We ran GGA-PBEsol on Cd substituting for Na in Rb2NaAsF6 (Fm-3m) (1 in 4) and found that its substitution energy is 3.96 eV. We ran r2SCAN+D3(BJ)-ATM on carbon substituting for nitrogen (site 4 of 6) in AlB$_2$N$_3$ (No. 6) (1 of 36 replaced) (remark: doubtful: the cell isn't fully relaxed) and found that its substitution energy is 3.73 eV. We ran r²SCAN on In substituting for Ga (5-fold site) in La2Au4ZnGa3 (P-4m2) (1 in 12) and found that its substitution energy is 0.25 eV. We ran PET-OMAD-S (machine-learned potential) on silicon substituting for aluminum (site 2 of 5) in In$_2$Al$_5$As$_7$ (No. 8) (1 of 15 replaced) and found that its substitution energy is 0.91 eV. We ran r2SCAN+D3(BJ) on arsenic substituting for palladium in TiPd$_2$ (No. 139) (1 of 18 replaced) (remark: doubtful: it includes the strain energy of another functional's geometry) and found that its substitution energy is -0.70 eV. We ran HSE on gallium substituting for zinc in Cu$_2$ZnO$_4$ (No. 141) (1 of 4 replaced) (remark: not the ground state; doubtful: it includes the strain energy of another functional's geometry) and found that its substitution energy is -1.42 eV. When thallium substituting for indium (site 2 of 3) in In$_2$GaAlSb$_4$ (No. 115) (1 of 8 replaced) is calculated with PBEsol+D3(BJ) (remark: doubtful: it includes the strain energy of another functional's geometry), the substitution energy is 0.53 eV. We ran LDA on Cl substituting for S (site 2 of 6) in ScAs3S6 (P21/m) (1 in 24) (remark: doubtful: it includes the strain energy of another functional's geometry) and found that its substitution energy is 0.11 eV. We ran GGA-PBEsol on oxygen substituting for nitrogen (site 1 of 6) in HfZr$_4$TiN$_6$ (No. 156) (1 of 18 replaced) and found that its substitution energy is -1.53 eV. We ran GGA-PBEsol on zinc substituting for silver in La$_4$Au$_3$Ag (No. 6) (1 of 4 replaced) and found that its substitution energy is 0.08 eV. When molybdenum substituting for tantalum in TaNb$_2$Al (No. 123) (1 of 8 replaced) is calculated with optB88-vdW (remark: doubtful: it includes the strain energy of another functional's geometry), the substitution energy is 0.08 eV. We ran BLYP on indium substituting for silicon in cubic barium disilicide (1 of 16 replaced) (remark: doubtful: it includes the strain energy of another functional's geometry) and found that its substitution energy is 0.05 eV. We ran GGA-PBEsol on chlorine substituting for sulfur (next to 2 Cd and 2 Mg) in ordered Mg$_{0.25}$Cd$_{0.75}$S (No. 115) (1 of 16 replaced) and found that its substitution energy is 0.60 eV. When gold substituting for chromium (4-fold site) in Cr$_{23}$C$_6$ (No. 225) (1 of 23 replaced) is calculated with r²SCAN, the substitution energy is 0.87 eV. We ran HSE on cobalt substituting for lead in PbO$_2$ (lead dioxide) (No. 62) (1 of 8 replaced) and found that its substitution energy is 0.44 eV. We ran GGA-PBEsol on Ge substituting for In in InGaAl2N4 (P-42c) (1 in 4) and found that its substitution energy is 0.87 eV.